Computed values

Task: estimate the r²SCAN+rVV10 result for GaCr3VTe8 in R3m.
Answer: phonon contribution to the Helmholtz free energy (T = 50 K) 24 meV per atom, phonon contribution to the Helmholtz free energy (T = 100 K) 19 meV per atom, phonon contribution to the Helmholtz free energy (T = 200 K) -5 meV per atom, phonon contribution to the Helmholtz free energy (T = 298 K) -41 meV per atom, phonon contribution to the Helmholtz free energy (T = 600 K) -193 meV per atom and phonon contribution to the Helmholtz free energy (T = 1000 K) -454 meV per atom

Task: estimate the r2SCAN meta-GGA result for Li₃Sr₂TaN₄ in Pnnm, No. 58 (remark: without LO-TO splitting).
Answer: highest optical phonon frequency at Γ 826 cm-1

Task: estimate the r²SCAN+U and HSE06 result for MnGaO₃ in Cmcm, No. 63.
Answer: optical dielectric constant 4.43, ionic dielectric constant 9.16, refractive index 2.11, birefringence Δn 0.303, reflectance in the transparent region below the gap 0.127 and α_e 6.69 Å³ per formula unit

Task: estimate the r2SCAN meta-GGA result for SrCaO₂ in R3̄m, No. 166.
Answer: rms thermal displacement of Sr atoms parallel to c at 298 K 0.074 Å, Sr RMS displacement ⊥ c at 298 K 0.071 Å, rms thermal displacement of Ca atoms parallel to c at 298 K 0.073 Å, Ca RMS displacement ⊥ c at 298 K 0.077 Å, rms thermal displacement of O atoms parallel to c at 298 K 0.082 Å and O RMS displacement ⊥ c at 298 K 0.082 Å

Task: estimate the r²SCAN+rVV10 result for MnPtS₄ in C2/m, No. 12 (at T = 300 K).
Answer: lattice thermal conductivity κ_L of an individual 100 nm crystallite along the a axis 4.9 W/(m·K), intragranular κ_lat along the b axis (grain size 100 nm) 34 W/(m·K) and lattice thermal conductivity along the c axis within a single 100 nm grain 17 W/(m·K)

Task: estimate the r2SCAN meta-GGA result for Al₄CO₄ in Cmc2₁, No. 36.
Answer: phonon contribution to the Helmholtz free energy (T = 50 K) 93 meV per atom, phonon contribution to the Helmholtz free energy (T = 100 K) 92 meV per atom, phonon contribution to the Helmholtz free energy (T = 200 K) 88 meV per atom, phonon contribution to the Helmholtz free energy (T = 298 K) 78 meV per atom, phonon contribution to the Helmholtz free energy (T = 600 K) 18 meV per atom and phonon contribution to the Helmholtz free energy (T = 1000 K) -114 meV per atom

Q: What does r²SCAN+rVV10 give for Bi₃AsTe₆ in R3m, No. 160?
A: The V/N is 33 Å³ per atom.

Q: What does r²SCAN+rVV10 and r²SCAN give for Ge₂SiSe₆ in C2/c, No. 15?
A: The Fröhlich polaron constant α of conduction electrons is 0.710, the electron-polaron binding energy E_b is 19 meV, the e⁻ polaron eff. mass is 0.62 mₑ, the valence-band Fröhlich constant is 1.05, the hole-polaron binding energy E_b is 28 meV and the hole polaron effective mass is 1.5 mₑ.

Q: What does PBEsol with spin–orbit coupling give for ThNi₂H₂ in P6/mmm, No. 191?
A: The a-axis plasma energy is 4.4 eV and the ħω_p,c is 6.2 eV.

Q: What does r²SCAN+rVV10 and r²SCAN give for La₃InSe₆ in Cmc2₁, No. 36?
A: The highest electromechanical coupling k² in the thickness-shear mode is 0.1 %, the maximum e_31,f is 0.09 C m⁻² and the (e_31,f²/ε)_max is 0.06 GPa.

Task: estimate the r²SCAN+rVV10 result for SrAl2As2 in R-3m (at 300 K).
Answer: frequency at 50% cumulative lattice thermal conductivity for 100 nm grains 93 cm-1 and frequency at 90% cumulative lattice thermal conductivity for 100 nm grains 147 cm-1

Task: estimate the r2SCAN meta-GGA result for Y2Ti2SiO9 in C2/m (remark: has imaginary modes).
Answer: optical dielectric constant 4.47, ionic dielectric constant 32.0, refractive index 2.11, birefringence Δn 0.128, reflectance in the transparent region below the gap 0.128 and α_e 20.7 Å³ per formula unit